{"compound": "rutile CoF2", "system": "transition: Néel", "method": "r2SCAN+U fit to orders", "Curie-Weiss temperature by the fit to orders [K]": -55, "magnon bandwidth by the fit to orders [meV]": 8, "magnon speed by the fit to orders [km/s]": 2.6, "experiment": "Curie-Weiss temperature -53 K"}
{"compound": "KFeO2", "space_group": "P212121", "system": "transition: Néel", "method": "r2SCAN+U fit to orders", "Curie-Weiss temperature by the fit to orders [K]": -1394, "magnon bandwidth by the fit to orders [meV]": 135, "magnon speed by the fit to orders [km/s]": 42.5}